Calculated properties

triplite-type Co2(PO4)F | r²SCAN+U | nearest neighbours (P–O) 1.53 Å | nearest neighbours (Co–F) 2.01 Å | nearest neighbours (Co–O) 2.02 Å
monoclinic Y4GaPSe2 (P2/m, monoclinic) | r2SCAN | formation energy -1.7 eV/atom